DFT results

[TASK] interstitial H near the interface of monoclinic HfO2(001) on amorphous SiO2, 4.4 Å into the amorphous SiO2 from interface 2, bonded to 1 O at charge +1, bonded to 1 Si at charge -1 (remark: one site in one model; its depth differs with its charge; the same calculation in HSE06 missed its lab check): +1/-1 transition energy with respect to the valence-band top of monoclinic HfO₂ = 2.98 eV